DFT results

Crystal; Space group; Case; Functional; Remark; Highest zone-center phonon frequency [cm-1]
BaCu2GaS4; I-42m; -; PBEsol; without LO-TO splitting; 365
Li3Sc3Ag3Al2Ga; Imm2; (001) plane strained biaxially by -0.5%; PET-MAD-S 1.6 (machine-learned potential); without LO-TO splitting; 389